DFT results

orthorhombic Al2NbVO8 in No. 51, (001) in-plane biaxial strain of -1.2%; PET-MAD-S 1.6 (machine-learned potential); strain energy 1.352 meV/atom; average in-plane stress (σ_xx + σ_yy)/2 (tensile > 0) -1.565 GPa
TiHf2VO8 in C222, on the lattice of TiHf2NbO8; r2SCAN; nearest-neighbor distance averaged over all atoms 1.996 Å; ⟨d⟩ from the V site to its 6 NNs 1.990 Å
hexagonal SrZnSi in No. 187, at the lattice parameters of LaZnSi; PBEsol+SOC; calculated energy band gap 0.00 eV
trigonal HfMo3Se2Te6 in No. 156, [0001] axis strained uniaxially by +2.4%; HSE06; density of states N(E) averaged over approximately E_F ± 0.4 eV 0.136 states/eV per atom
rhombohedral P8S9 in No. 166; HSE06+D3(BJ); calculated energy band gap 0.69 eV
BeMg3S4 in P-43m; HSE06; ρ_calc 2.149 g/cc; nearest-neighbor distance averaged over all atoms 2.264 Å; lattice parameter a 5.456 Å; ⟨d⟩ from the Mg site to its 4 NNs 2.437 Å
rhombohedral MgLa2HfO6 in No. 148; RPA@r2SCAN; E_f -3.60 eV per atom
TiFeIrZn in F-43m, spins up-up-down-down; MGGAC; calculated energy band gap 0.00 eV
hexagonal VNi3Si2 in No. 187; r2SCAN; density of states N(E) averaged over approximately E_F ± 0.2 eV 0.687 states/eV per atom
Pt8Cd in I4/mmm; PET-MAD-S 1.6 (machine-learned potential); E_f -0.10 eV per atom
rhombohedral V2WNb2 in No. 166; HSE06; calculated energy band gap 0.00 eV
tetragonal PbCdF4 in No. 123, at 5 GPa; mBEEF; volume 14.7 A^3/atom
Ti2Ru2In in P4/mbm; PET-OMat-S (machine-learned potential); E_f -0.31 eV per atom
BeZn2Se2Te in P3m1; HSE06; ρ_calc 5.143 g/cc; nearest-neighbor distance averaged over all atoms 2.391 Å; lattice parameter a 4.013 Å; unit-cell edge length c 19.69 Å; ⟨d⟩ from the Be site to its 4 NNs 2.375 Å
C4H4N8O2 in P21/c, +1.2% uniaxial strain along [001]; rVV10; average electron effective mass 4.94 m0
La2FeSn in Pnma; AM05; density of states N(E) averaged over approximately E_F ± 0.4 eV 1.093 states/eV per atom